Computed values

| Compound | Symmetry | Method | Result |
|---|---|---|---|
| ThRhH5 | P21 | r²SCAN | density 8.45 g/cm3; atomization energy per atom 3.74 eV per atom |
| Cu2SiSe3 | Cc | r²SCAN | calculated electronic band gap 0.7 eV |
| Ba3Sc2UO9 | P-3m1 | TASK | calculated Eg,dir^TASK − Eg,fund^TASK 0.00 eV |
| SrBeNBr | Cmce | r²SCAN | magnetic moment 0.0 Bohr magnetons per atom |